Computed values

hexagonal Sc₄KAs₃Te₂ (P6₃/mmc); r2SCAN; shear modulus of elasticity 37 GPa; E-modulus 91 GPa
cubic NbCuBa₂O₆ (Fm-3m); r2SCAN; highest magnetic moment on any atom 0.97 Bohr magnetons; magnetisation μ0M 0.00 T; energy of the lowest non-ferromagnetic order relative to the ferromagnetic state -107 meV per magnetic atom
tetragonal WBeZn₂N₄ (I-4); r2SCAN; volume 11 Å³/atom
triclinic Mn₁₃Pb₇Sr₆O₃₉ (P1); HSE06; calculated smallest direct band-gap energy Eg,dir 1.12 eV; mass per unit volume 7.60 g/cm3; formation energy with respect to competing phases 135 meV per atom